Calculated properties

According to DFT (LDA), the (101) surface of HfO2 (P42/nmc) (11.7 Å film) (remark: doubtful: it includes the strain energy of another functional's geometry) has an E_surf of 1.60 J/m^2.